DFT results

Ca2H(BH4)3 in P1, triclinic was studied in DFT (r2SCAN), where its volume equals 10.8 Å³/atom.

CuVOF5 in P4, tetragonal was studied in r²SCAN+U+rVV10, where its largest atomic moment equals 0.76 μB, its magnetisation equals 0.00 T and its lead of parallel spins over the best other order equals -86 meV per magnetic atom.

BaPbP2Se6 in Pc, monoclinic was studied in hybrid DFT (HSE06), where its theoretical band gap equals 2.61 eV.

RbPd2I4 in Pmmm was studied in r²SCAN+rVV10, where its density equals 4.72 g/cm³, its energy above competing phases equals 149 meV/atom, its cohesive energy equals 2.73 eV/atom and its states at Fermi level equals 0.33 per eV per atom.

Within r²SCANh, Pb2ZrSnO6 in R3m, rhombohedral is found to have a theoretical least direct gap of 4.17 eV, a density of 8.47 g/cm³ and an energy above competing phases of 48 meV/atom.

AcBeGa in P6_3/mmc, hexagonal was studied in DFT (r2SCAN), where its density equals 7.07 g/cm³, its energy above competing phases equals 138 meV/atom, its cohesive energy equals 3.68 eV/atom and its states at Fermi level equals 0.82 per eV per atom.

Rb2Pb2S3 in C2/c, monoclinic was studied in r²SCAN+rVV10, where its bulk modulus equals 13 GPa.

Within r²SCAN+rVV10, Cd3SbI3 in Pmm2 is found to have a formation energy of -0.45 eV/atom.